First-principles data

Formula, Symmetry, Case, Functional, Remark, Result
a-InGaZnO₄ at a low density of 5.53 g/cm³, -, "O atom (bonded to 2 In and 1 Zn; 3.37 Å from the defect) at an O vacancy holding one H (charge -1; as H on metal; the missing O was bonded to 1 In, 1 Ga and 2 Zn; nearest metals Zn at 1.9 Å, Ga at 1.9 Å, In at 2.3 Å, Zn at 2.4 Å and Ga at 3.5 Å)", r2SCAN, "not checked against measurements; a learned potential made the glass; it may ionize in a larger cell; metals trap two of the electrons, and in HSE06 such forms are almost never as stable as charge +1; without the cell's charged background, about 0.2 eV higher per unit of positive charge; with the core hole its sign may differ", "O 1s binding energy shift without final-state effects, relative to the O average in the defect-free film -0.29 eV; defect-induced initial-state shift in the O 1s binding energy of the same atom -0.12 eV"
In-Ga-O in the amorphous phase (In:Ga at. ratio 1:2), -, "O atom (bonded to 1 In and 2 Ga; to 3 Ga without the defect; 2.80 Å from the defect) at interstitial H (charge -1; as H on metal; nearest metals Ga at 1.5 Å, Ga at 2.2 Å, Ga at 2.8 Å, Ga at 3.1 Å and Ga at 3.7 Å)", r2SCAN, "such values missed their lab check; a learned potential made the glass; usually not the lowest form at this charge; includes a lasting rearrangement of the glass; the sign means little, as η is near 1", ¹⁷O NMR quadrupolar coupling parameter C_Q -4.53 MHz; asymmetry η_Q of the quadrupole coupling tensor 0.90
amorphous indium gallium zinc oxide with an atomic ratio of In:Ga:Zn = 3:1:2, -, "O atom (bonded to 3 In and 1 Ga at 1.84 to 2.53 Å), quenched sample no. 3, free of defects", LAK on r2SCAN geometries, such values missed their lab check; a learned potential made the glass, ¹⁷O NMR quadrupolar coupling parameter C_Q -2.90 MHz
gaseous CoO, -, name: cobalt monoxide, r2SCAN-D4//ωB97X-D3(BJ), not checked against measurements; the double hybrid and the other functionals disagree; a ground state's spin is unsure, vertical electron detachment energy of the anion 1.64 eV
interstitial O in amorphous In-Ga-Zn oxide (In:Ga:Zn = 1:3:2), -, "at a site where it rests at charge 0 as a peroxide ion, with O bonded to Ga at 1.87 Å, Zn at 2.06 Å, Zn at 2.44 Å, and O bonded to Zn at 1.94 Å, Zn at 1.99 Å, Fermi level at the conduction band minimum, against ½O2", DD-PBE0, "a learned potential made the glass; not checked against measurements, and a related check on crystals missed; one site in one model", energy required to form the defect in charge state 0 1.07 eV; energy required to form the defect in charge state -2 -2.05 eV
a-SiO₂ with an OH site density of 4.1 sites/nm², -, "reaction O-H* + HfCp(NMe2)3 → O-Hf(C5H5)(NMe2)2* + HNMe2 (HfCp(NMe2)3 = (cyclopentadienyl)tris(dimethylamido)hafnium) at a full inhibitor layer of butyl(dimethylamino)dimethylsilane (bound by SiMe2(nBu)(NMe2) + H* → SiC6H15* + C2H7N; 2.1 per nm²), A = 1.45 nm² per cell", optB88-vdW//r2SCAN+rVV10, not checked against measurements; one patch of a glass that a learned potential made; the separated products may be too high; the slab has a lower form, overall energy change of reaction from isolated reactants to isolated products -0.86 eV
Ga-Zn-O in the amorphous phase (Ga:Zn at. ratio 1:2), -, "Zn atom (neighbours O at 2.01, 2.01 and 2.13 Å; nearest metal Ga at 2.68 Å; 3.33 Å from the defect) at an O vacancy holding one H (charge 0; as H on metal; the missing O was bonded to 2 Ga and 2 Zn; nearest metals Ga at 1.8 Å, Zn at 2.6 Å, Zn at 2.8 Å, Zn at 3.3 Å and Ga at 3.4 Å)", r2SCAN, a learned potential made the glass; this form is never the stable one in HSE06, s-channel spin population in the atom's projector augmented-wave sphere 0.057 electrons; p-electron spin moment of the atom within its PAW sphere 0.050 electrons; n_d↑ − n_d↓ in the atom's PAW sphere 0.013 electrons
Lu₃Ge₄, Cmcm, "structure optimized with r2SCAN, axes chosen so that c > b > a", PBEsol + Boltzmann transport with a constant relaxation time, the same calculation in r2SCAN missed its lab check on Hall coefficients for a constant mean free path, weak-field ordinary Hall coefficient at 295 K with the magnetic field along the a axis 5.18 ×10⁻¹⁰ m³/C; ordinary Hall effect (OHE) coefficient in a weak b-axis magnetic field at 295 K (negative for electrons) 9.43 ×10⁻¹⁰ m³/C; low-field ordinary Hall coefficient R_H at 295 K for B ∥ c 8.49 ×10⁻¹⁰ m³/C; direction-averaged ordinary low-field Hall coefficient R_H at 295 K (negative for electrons) 7.70 ×10⁻¹⁰ m³/C
diamond cubic Si, Fd-3m, "Mg on Si's site, charge 0, spin 1, about C3v symmetry, nucleus: Si with 4 Si at 2.35 to 2.36 Å, 3.69 Å from the atom with the most spin, mean of 6 alike", DD-PBE0 on HSE06 geometries, -, atomic spin population (Voronoi partitioning) 0.033 electrons
the Hf adatom on Al-terminated D022 Al3Hf(101), -, "ideal cut, lowest-energy termination", PBEsol, not checked against measurements; its lowest form is Hf on Al's site plus Al adatom, "effective formation energy E_f,eff at T = 300 °C, referenced to the stoichiometric bulk 1.52 eV"
product complex of the gas-phase protolysis IrCp(CO)2 + HI → IrI(CO)2 + CpH, -, singlet state, ωB97X-D3(BJ), -, "entropy minus the summed entropies of the isolated reactants, all at 1 bar and 298 K -162.3 J/(mol K); Σq_Hirshfeld (atoms of reactant 1) 0.24 e"
La substituting for Mo in an amorphous Al₂O₃ capacitor with Mo(110) electrodes and 6.2 additional O atoms per nm², -, "at interface 1, in the electrode monolayer next to the oxide, with 6 Mo–defect and 3 O–defect bonds, 8.9×10¹³ cm⁻²", PBEsol, one site in one model, net Bader charge of the La atom 1.40 e
gas-phase reaction MoF5(NEt2) → MoF5 + NEt2, -, -, a collision-limit estimate on CCSD(T)//PBE0-D3(BJ), not checked against measurements, upper-limit estimate of log10(k_∞ / s⁻¹) at T = 200 °C -4.6; upper-limit estimate of log10(k_∞ / s⁻¹) at T = 300 °C -0.2; upper-limit estimate of log10(k_∞ / s⁻¹) at T = 400 °C 2.8
zinc-blende AsB, -, "Zn substituting for B, charge state -1, free-carrier scattering neglected, defect concentration 1 × 10²⁰ cm⁻³", PBEsol (partly with r2SCAN force constants) + T-matrix and Boltzmann transport, the same calculation in r2SCAN missed its lab check on dopants that give free carriers, mean phonon-defect scattering rate τ⁻¹ at 1.5 THz from the mass perturbation V_M alone 0.15 ns⁻¹; mean phonon-defect scattering rate τ⁻¹ at 2 THz from the mass perturbation V_M alone 0.55 ns⁻¹; mean phonon-defect scattering rate τ⁻¹ at 3 THz from the mass perturbation V_M alone 5.0 ns⁻¹; mean phonon-defect scattering rate τ⁻¹ at 4 THz from the mass perturbation V_M alone 34 ns⁻¹; mean phonon-defect scattering rate τ⁻¹ at 6 THz from the mass perturbation V_M alone 16 ns⁻¹; mean phonon-defect scattering rate τ⁻¹ at 8 THz from the mass perturbation V_M alone 8.8 ns⁻¹
bare Mo(110), -, "reaction WF6 → WF5* + F* (dissociative adsorption), 1.12 nm² cell", rev-vdW-DF2//r2SCAN+rVV10, not checked against measurements; other bonds change too, "reaction energy with the separated reactants as the zero of energy, to the product -3.38 eV"
H₂S adsorbate on the clean (110) face of rutile-structured GeO₂, -, "coverage 0.93 per nm², reacted: split into SH (on Ge) and H (on O), 1 S-H bond opened", HSE06-D3//r2SCAN+rVV10, not checked against measurements; depends on the slab's thickness, energy change on reactive adsorption of the gas-phase molecule (negative if exothermic) -1.65 eV
HCl on an otherwise clean Ta(110) surface, -, "molecular adsorbate, areal density 0.81 nm⁻²", r2SCAN+rVV10, "at best metastable, as a reacted form is lower in r2SCAN+rVV10", adsorption-induced deformation energy of the surface 0.09 eV; adsorbate strain energy (distortion/interaction analysis) 0.00 eV; interaction energy between the deformed adsorbate and the deformed surface -0.44 eV; E_c^nl contribution to E_ads -0.16 eV; ΔZPE_ads 0.03 eV; highest adsorbate harmonic frequency 2766 1/cm
amorphous indium gallium zinc oxide with an atomic ratio of In:Ga:Zn = 10:1:1, -, "In atom (with a share of the trapped electrons; neighbours O at 2.08, 2.11 and 2.17 Å; nearest metal In at 2.69 Å; 2.64 Å from the defect) at an O vacancy holding one H (charge -1; as H on metal; the missing O was bonded to 3 In; nearest metals In at 2.1 Å, In at 2.2 Å, In at 2.3 Å, In at 2.6 Å and In at 3.6 Å)", r2SCAN, "a learned potential made the glass; it may ionize in a larger cell; metals trap two of the electrons, and in HSE06 such forms are almost never as stable as charge +1", additional s electron count in the atom's sphere compared with its defect-free value 0.14
amorphous form of Ga₂O₃, -, "Ga atom (neighbours O at 1.85, 1.90 and 1.93 Å; H at 1.76 Å; nearest metal Ga at 2.89 Å; 1.75 Å from the defect) at an O vacancy holding one H (charge 0; as H on metal; the missing O was bonded to 3 Ga; nearest metals Ga at 1.7 Å, Ga at 1.8 Å, Ga at 2.1 Å, Ga at 3.4 Å and Ga at 3.4 Å)", HSE06 on r2SCAN geometries, not checked against measurements; a learned potential made the glass; this method's Ga and In couplings were 30 to 70% too small in two measured radicals; the isotropic part lacks core polarization; this form is never the stable one in HSE06, ⁶⁹Ga Fermi-contact hyperfine constant 483 MHz; ⁶⁹Ga principal HFCC (smallest in magnitude) 457 MHz; ⁶⁹Ga hyperfine principal value (intermediate in magnitude) 459 MHz; ⁶⁹Ga hyperfine tensor eigenvalue of greatest magnitude 535 MHz
clean (110) surface of tungsten, -, "one impact of a neutral 25 eV Ar atom, at normal incidence, aiming point 0.1 Å from the highest W atom, line of incidence 0.10 Å from surface W and 1.48 Å from W at a depth of 2.1 Å, substrate at 0 K, depths relative to the highest substrate atom, positive into the substrate", r2SCAN molecular dynamics, "one trajectory, not a mean", depth of the incident particle at 39.4 fs -1.90 Å; depth of the incident particle at 48 fs -2.55 Å; depth of the incident particle at 56.4 fs -3.19 Å; depth of the incident particle at 64.7 fs -3.83 Å
cubic Y2O3, Ia-3, "Cl on O's site, in its lowest form at each charge", DD-r2SCAN, the supercell may bias an open shell's anisotropy; not checked against measurements, "lowest principal value of the force dipole tensor at defect charge q = 0 (positive when it dilates the crystal) 8.3 eV; intermediate eigenvalue of the elastic dipole tensor in charge state 0 (positive for lattice expansion) 11.9 eV; elastic dipole tensor, max. principal value (q = 0, > 0 for expansion) 20.3 eV"
tetragonal (P42/nmc) Hf0.5Zr0.5O2 with Ce on 6.25% of the cation sites, -, "clamped to the polar phase's (111) plane at 0% biaxial strain, in its own lowest orientation, one quasi-random Hf15Zr15Ce2O64 cell", PBEsol, not checked against measurements, "shortest pseudocubic lattice parameter 5.077 Å; pseudocubic lattice parameter b_pc, with a_pc ≤ b_pc ≤ c_pc 5.084 Å; longest edge of the pseudocubic cell 5.199 Å"
"hydroxylated anatase TiO2(001), with 4.7 terminal OH per nm²", -, "surface Ti atom (bonded to 5 O, and to O of the adsorbate; 1.6 Å below the adsorbate-free surface's top heavy atom) beside intact adsorbed iPrOH, coverage 0.78 per nm²", HSE06 ΔSCF on r2SCAN+rVV10 geometries, "the real surface's full reconstruction is left out; its calibration, in a metal, may not carry over; less sure for a transition metal in a compound", Ti 2p3/2 XPS peak position on a binding-energy scale zeroed at the adsorbate-free surface's vacuum level and calibrated with one measured line 463.81 eV
wurtzite CoO(0001) with 5.7 bridging OH per nm² (a model of native cobalt oxide), -, "reaction C6H6N* + H2 → aniline + H* at a full inhibitor layer of aniline (bound by aniline + OH* → C6H6N* + H2O; 3.6 per nm²), A = 1.40 nm² per cell", optB88-vdW//r2SCAN+rVV10, r2SCAN+rVV10 missed its lab check on layers' densities and losses; the reference surface relaxed to a lower form; the surface rearranged as it relaxed; this method nearly closes the oxide's gap, ΔE‡ relative to the separated reactants 0.39 eV; energy of the adsorbed products relative to the separated reactants -0.09 eV; overall energy change of reaction from isolated reactants to isolated products 0.85 eV; E_des of the gaseous product 0.94 eV